Computed values

HSE06 (CP2K, on relaxed structures) predicts that I migration along Si⁴⁺-O-Si⁴⁺ in amorphous SiO2 (model A, across site 3, Si-O-Si angle 123°) has a defect formation energy relative to the atom in c-Si of -1.36 eV. MP2 (Psi4, basis: jun-cc-pV(Q+d)Z) predicts that the reaction in which SiHF inserts into the bond between H3Si and PH2 has a reaction energy ΔE of -200.09 kJ/mol. ωB97M-V (PySCF, def2-TZVPD) gives the reaction in which BF inserts into the bond between H3CH2Si and NH2 an E(TS) − E(separated reactants) for insertion of 18.77 kJ/mol. LDA (CP2K, unrelaxed, basis: double-ζ polarised, grid ry: 600, mesh ang: 24, reach ang: 12, transmission mesh ang: 130) predicts that a Σ11(332) grain boundary in Mo has a specific resistance γR of 0.892 fΩ m². PET-MAD (a learned potential) gives Si migration along the Si⁰-Si²⁺-O path at a thick Si(001)/SiO2 interface under -3.0% strain (model A, entry 18, Si-Si bond length 2.41 Å, Si-O-Si bond angle 135°) an E_final − E_initial for the jump of 0.210 eV. hybrid DFT (HSE06) gives the Si²⁺ → Si³⁺ → O hop of O in Si(001)/SiO2 interface model B (entry 16, Si–Si = 2.32 Å, Si–O–Si = 138°) a defect formation energy relative to the atom in c-Si of -1.94 eV. HSE06+SOC gives B_i in the a-Ti0.50Si0.50 layer of a contact to Si (site 3, coordination 1 Ti + 3 Si, sample 1) a segregation energy with respect to a bulk site of -0.96 eV and an electron Schottky barrier shift ΔφBn of -0.033 eV. HSE06+SOC gives the Ga-doped a-Ti0.50Si0.50/Si contact (sample 1, dopant on Si site 5 in the film, coordination 5 Ti + 3 Si) a segregation energy with respect to a bulk site of -1.00 eV and an electron Schottky barrier shift ΔφBn of -0.045 eV. r2SCAN (VASP, four layers) predicts that O* on strained Ag(111) (ε = +6.5%) has an oxygen adsorption energy (θ = 1/4 ML) of -0.86 eV and a work function change at 1/4 ML of 0.99 eV. PET-MAD (a learned potential, grain ang: 16, relaxed ang: 12) gives a Σ9(114) grain boundary in Cu with S for its roomy atom an E_seg per defect of 0.23 eV, a specific grain-boundary energy of 0.8 J m⁻² and an excess volume per unit area of 0.696 Å. r2SCAN (CP2K, on a learned potential's structure) gives a Σ13(320) grain boundary in Cu with O in hole 1 a specific resistance γR of 0.791 fΩ m². HSE06 (our DFT code, unrelaxed) gives a substitutional phosphorus dopant at the a-Ti0.50(Si,Ge)0.50-on-Si0.5Ge0.5 contact (wide sample 10, atomic layer 3, Si site 1, neighbouring atoms: 1 Ge and 3 Si) a segregation energy with respect to a bulk site of -0.83 eV and an electron Schottky barrier shift ΔφBn of -0.388 eV. the mean of r2SCAN and BEEF-vdW gives O* on strained Th(111) (ε = -3%) an oxygen adsorption energy (θ = 1/4 ML) of -5.23 eV, an E_ads(O) from 1/4 to 1/2 ML of -5.18 eV, a ν⊥(O) at 1/4 ML of 337 cm⁻¹ and a surface–subsurface layer swap energy with adsorbed O of 0.00 eV atom⁻¹. HSE06+SOC gives the amorphous Ti0.50(Si,Ge)0.50 contact to Si0.5Ge0.5 with Al replacing Ge in the film (wide sample 4, site 15, neighbouring atoms 5 Ti, 2 Ge and 2 Si) a segregation energy with respect to a bulk site of -1.00 eV and an electron Schottky barrier shift ΔφBn of -0.002 eV. DFT (r2SCAN) predicts that S for Si in plane 4 (site 3, with 2 Ge and 2 Si as neighbours) at a contact of amorphous Ti0.50(Si,Ge)0.50 on Si0.5Ge0.5, wide sample 6 has an excess volume introduced by the dopant of 7.44 Å3, a residual energy E_res after removing the dopant of 0.0017 eV and an absolute value of the volume change that persists after the dopant is removed of 0.20 Å3. BEEF-vdW (Quantum ESPRESSO, free layers: 2, k points: 12, layers: 4) predicts that O/Ag/Au/Ag(111) at -4% strain has an oxygen adsorption energy (θ = 1/4 ML) of -0.21 eV and a work function change at 1/4 ML of 1.55 eV. the mean of r2SCAN and BEEF-vdW gives oxygen adsorbed on a single atomic layer of rhenium over rhodium on palladium (111) subjected to -4.9% strain an oxygen adsorption energy (θ = 1/4 ML) of -3.05 eV, an E_ads(O) from 1/4 to 1/2 ML of -2.98 eV and a surface–subsurface layer swap energy with adsorbed O of 0.39 eV atom⁻¹. CCSD(T) (Psi4, basis: cc-pV(T+d)Z) predicts that the reaction in which BCl inserts into the bond between H3Si and SiH3 has an E(TS) − E(separated reactants) for insertion of 70.73 kJ/mol.